Simulation summary

PbZnSeTe, 2D sheet, parallel bilayer, Se-on-Zn stacking
functional: PET-OMAD-S+D3(BJ) (machine-learned potential)
interlayer binding energy of the bilayer: 0.486 J/m²